Relaxed structures from a DFT study of Cu substituting for Si at the coincidence interface of Si-terminated CoSi2(111) with Ru(0001)

They can include metastable forms and reference structures, such as a clean host or a free molecule. Learned potentials proposed many of the starting structures, and made any amorphous part.

A slab (Co35CuRu52Si69), relaxed in r2SCAN with the first 34 atoms held:
157
Lattice="9.3964 3.255 0 -7.5171 6.51 0 0 0 34.78" pbc="T T F"
Ru 3.912 2.855 12.574
Ru 2.38 4.944 12.574
Ru 4.955 5.226 12.574
Ru -1.651 2.217 12.725
Ru 1.214 2.445 12.683
Ru 6.659 3.095 12.683
Ru -4.788 6.826 12.725
Ru 0.772 7.237 12.725
Ru 3.374 7.486 12.683
Ru -3.25 4.467 12.837
Ru -0.377 4.727 12.837
Ru -2.039 7.086 12.837
Ru 9.387 3.257 13.3
Si -0.111 2.362 14.631
Si -5.432 5.419 14.631
Si -1.889 5.427 14.641
Si -0.124 8.499 14.631
Si 3.792 1.951 14.658
Si 1.656 5.5 14.658
Si 5.798 5.575 14.658
Co 3.749 4.342 14.96
Co 1.771 1.116 15.12
Co 7.531 4.242 15.12
Co 1.944 7.668 15.12
Co -3.706 4.341 15.526
Co -0.04 4.396 15.526
Co -1.921 7.544 15.526
Si 1.897 3.27 16.08
Si 5.603 3.274 16.08
Si 9.387 3.257 16.092
Si 3.747 6.482 16.08
Si -1.857 3.215 16.226
Si -3.821 6.505 16.226
Si 0.011 6.56 16.226
Ru 1.298 0.908 6.505
Ru -3.038 2.942 6.517
Ru -0.306 3.17 6.52
Ru 2.449 3.412 6.504
Ru 5.206 3.676 6.503
Ru 7.95 3.931 6.504
Ru -4.63 5.183 6.52
Ru -1.886 5.424 6.522
Ru 0.841 5.671 6.517
Ru 3.6 5.933 6.503
Ru -3.463 7.665 6.517
Ru -0.721 7.922 6.518
Ru 2.006 8.181 6.504
Ru -1.592 2.255 8.539
Ru 1.123 2.482 8.517
Ru 3.912 2.736 8.514
Ru 6.674 2.993 8.517
Ru 9.388 3.256 8.533
Ru 2.28 5.003 8.514
Ru 5.059 5.282 8.514
Ru -4.779 6.754 8.539
Ru 0.709 7.266 8.539
Ru 3.455 7.546 8.518
Ru -3.184 4.533 8.562
Ru -0.466 4.749 8.562
Ru -2.012 6.995 8.561
Ru 2.43 3.393 10.542
Ru 5.231 3.674 10.542
Ru 3.588 5.96 10.542
Ru -3.04 2.961 10.634
Ru 0.824 5.664 10.634
Ru -3.447 7.659 10.634
Ru 1.266 0.893 10.66
Ru -0.296 3.168 10.681
Ru 7.978 3.916 10.661
Ru -4.642 5.178 10.681
Ru -1.888 5.428 10.722
Ru -0.728 7.937 10.681
Ru 2.003 8.217 10.66
Si 3.746 4.344 17.511
Si 1.848 1.095 17.563
Si 7.508 4.314 17.56
Si 1.887 7.609 17.562
Si -3.765 4.336 17.752
Si -0.008 4.342 17.754
Si -1.895 7.597 17.754
Co 1.916 3.241 18.367
Co 5.61 3.304 18.368
Co 9.386 3.255 18.36
Co 3.714 6.479 18.368
Co -1.883 3.204 18.474
Co -3.81 6.529 18.474
Co 0.024 6.536 18.467
Si 0.029 2.153 19.186
Si 3.763 2.189 19.21
Si -5.678 5.403 19.186
Si -1.89 5.422 19.214
Si 1.879 5.398 19.202
Si 5.599 5.431 19.206
Si -0.019 8.719 19.18
Si 1.878 3.249 20.703
Si 5.626 3.264 20.703
Si 9.385 3.253 20.693
Si -0.012 6.51 20.747
Si 3.738 6.503 20.703
Si -1.89 3.251 20.76
Si -3.774 6.509 20.761
Co 0 2.16 21.485
Co 3.756 2.175 21.505
Co -5.661 5.413 21.485
Co -1.887 5.422 21.503
Co 1.866 5.416 21.493
Co 5.616 5.426 21.501
Co -0.015 8.688 21.473
Si 1.872 1.076 22.244
Si -0.007 4.324 22.242
Si 7.506 4.34 22.245
Si -1.891 7.597 22.244
Si 1.862 7.594 22.235
Si -3.775 4.34 22.256
Si 3.743 4.34 22.255
Si -0.009 2.167 23.795
Si 3.751 2.159 23.808
Si -5.665 5.416 23.794
Si -1.911 5.408 23.803
Si 1.88 5.407 23.798
Si 5.619 5.422 23.802
Si -0.017 8.699 23.785
Co 1.867 1.074 24.547
Co 1.878 7.601 24.547
Co -3.793 4.333 24.559
Co -0.011 4.304 24.553
Co 3.753 4.323 24.558
Co 7.506 4.353 24.551
Co -1.913 7.6 24.556
Si 1.877 3.236 25.337
Si -1.906 3.25 25.343
Si 5.632 3.257 25.338
Si 9.381 3.259 25.328
Si -3.782 6.497 25.343
Cu -0.016 6.498 25.308
Si 3.744 6.494 25.339
Si 1.862 1.076 26.853
Si -3.789 4.323 26.858
Si -0.016 4.313 26.873
Si 3.755 4.327 26.859
Si 7.498 4.35 26.853
Si -1.914 7.592 26.872
Si 1.873 7.598 26.868
Co 1.878 3.245 27.627
Co 5.634 3.249 27.631
Co -1.905 3.256 27.639
Co 9.371 3.26 27.619
Co -3.785 6.49 27.636
Co -0.018 6.5 27.619
Co 3.732 6.49 27.633
Si -0.016 2.175 28.274
Si 3.751 2.155 28.277
Si -5.671 5.413 28.274
Si -1.9 5.422 28.27
Si 1.854 5.412 28.266
Si 5.617 5.419 28.292
Si -0.012 8.671 28.261

A slab (Co35CuRu52Si69), relaxed in r2SCAN with the first 34 atoms held:
157
Lattice="9.3964 3.255 0 -7.5171 6.51 0 0 0 34.78" pbc="T T F"
Ru 3.912 2.855 12.574
Ru 2.38 4.944 12.574
Ru 4.955 5.226 12.574
Ru -1.651 2.217 12.725
Ru 1.214 2.445 12.683
Ru 6.659 3.095 12.683
Ru -4.788 6.826 12.725
Ru 0.772 7.237 12.725
Ru 3.374 7.486 12.683
Ru -3.25 4.467 12.837
Ru -0.377 4.727 12.837
Ru -2.039 7.086 12.837
Ru 9.387 3.257 13.3
Si -0.111 2.362 14.631
Si -5.432 5.419 14.631
Si -1.889 5.427 14.641
Si -0.124 8.499 14.631
Si 3.792 1.951 14.658
Si 1.656 5.5 14.658
Si 5.798 5.575 14.658
Co 3.749 4.342 14.96
Co 1.771 1.116 15.12
Co 7.531 4.242 15.12
Co 1.944 7.668 15.12
Co -3.706 4.341 15.526
Co -0.04 4.396 15.526
Co -1.921 7.544 15.526
Si 1.897 3.27 16.08
Si 5.603 3.274 16.08
Si 9.387 3.257 16.092
Si 3.747 6.482 16.08
Si -1.857 3.215 16.226
Si -3.821 6.505 16.226
Si 0.011 6.56 16.226
Cu 5.058 5.268 4.651
Ru 1.296 0.907 6.499
Ru -2.983 2.983 6.506
Ru -0.318 3.17 6.52
Ru 2.456 3.415 6.497
Ru 5.211 3.591 6.489
Ru 7.946 3.942 6.498
Ru -4.636 5.175 6.514
Ru -1.902 5.413 6.527
Ru 0.86 5.662 6.518
Ru 3.526 5.966 6.488
Ru -3.451 7.673 6.518
Ru -0.731 7.942 6.521
Ru 2.012 8.167 6.505
Ru -1.583 2.252 8.547
Ru 1.126 2.479 8.514
Ru 3.904 2.728 8.521
Ru 6.684 2.992 8.524
Ru 9.387 3.26 8.526
Ru 2.271 4.994 8.521
Ru 5.056 5.278 8.49
Ru -4.785 6.753 8.536
Ru 0.706 7.263 8.541
Ru 3.451 7.553 8.525
Ru -3.187 4.544 8.571
Ru -0.467 4.751 8.565
Ru -2.01 6.993 8.564
Ru 2.428 3.392 10.545
Ru 5.23 3.676 10.536
Ru 3.588 5.955 10.535
Ru -3.043 2.958 10.626
Ru 0.823 5.664 10.635
Ru -3.448 7.657 10.634
Ru 1.265 0.89 10.664
Ru -0.295 3.167 10.681
Ru 7.978 3.915 10.664
Ru -4.645 5.178 10.682
Ru -1.888 5.426 10.724
Ru -0.729 7.937 10.682
Ru 2.004 8.219 10.659
Si 3.748 4.343 17.516
Si 1.849 1.099 17.561
Si 7.507 4.318 17.561
Si 1.891 7.609 17.561
Si -3.768 4.339 17.753
Si -0.008 4.346 17.753
Si -1.893 7.598 17.753
Co 1.915 3.244 18.368
Co 5.614 3.304 18.37
Co 9.386 3.256 18.355
Co 3.714 6.478 18.37
Co -1.889 3.208 18.472
Co -3.811 6.535 18.473
Co 0.031 6.537 18.473
Si 0.025 2.157 19.177
Si 3.764 2.195 19.223
Si -5.678 5.403 19.178
Si -1.89 5.426 19.205
Si 1.881 5.398 19.222
Si 5.598 5.429 19.223
Si -0.017 8.719 19.177
Si 1.881 3.252 20.704
Si 5.626 3.268 20.705
Si 9.387 3.256 20.682
Si 3.739 6.503 20.704
Si -1.905 3.245 20.757
Si -3.771 6.531 20.757
Si 0.008 6.504 20.757
Co -0.002 2.163 21.47
Co 3.755 2.201 21.529
Co -5.658 5.421 21.471
Co -1.89 5.426 21.487
Co 1.89 5.404 21.528
Co 5.599 5.418 21.529
Co -0.008 8.691 21.47
Si 1.87 1.083 22.232
Si -3.776 4.344 22.233
Si -0.01 4.331 22.232
Si 7.507 4.342 22.233
Si -1.884 7.6 22.233
Si 1.867 7.593 22.233
Si 3.748 4.34 22.371
Si -0.003 2.174 23.777
Si 3.742 2.185 23.819
Si -5.648 5.417 23.78
Si -1.889 5.426 23.78
Si 1.885 5.424 23.818
Si 5.621 5.411 23.82
Si -0.017 8.684 23.779
Co 1.864 1.075 24.538
Co -3.763 4.335 24.528
Co -0.009 4.346 24.528
Co 7.52 4.338 24.539
Co -1.896 7.592 24.529
Co 1.863 7.604 24.538
Co 3.749 4.34 24.728
Si 1.85 3.236 25.297
Si 5.653 3.244 25.299
Si -1.876 3.256 25.308
Si 9.388 3.252 25.316
Si -3.772 6.494 25.309
Si -0.02 6.518 25.31
Si 3.745 6.535 25.295
Si 1.878 1.085 26.837
Si -3.76 4.273 26.825
Si 7.503 4.346 26.837
Si 0.041 4.378 26.823
Si -1.95 7.617 26.825
Si 1.865 7.584 26.837
Co 2.043 3.354 27.536
Co 5.456 3.352 27.538
Co 3.748 6.303 27.533
Co -1.793 3.266 27.593
Co 9.387 3.252 27.6
Co -3.807 6.416 27.595
Co -0.07 6.585 27.595
Si 3.741 2.038 28.224
Si 0.137 2.243 28.196
Si -5.655 5.254 28.195
Si -1.89 5.423 28.219
Si 1.76 5.494 28.224
Si 5.745 5.481 28.223
Si -0.148 8.766 28.196
